Computed values

DFT-PBEsol predicts that Ca6As2PI3 [C2/m] has an avg. distance from P to its 6 NNs of 2.831 Å and an avg. distance from As to its 6 NNs of 2.884 Å.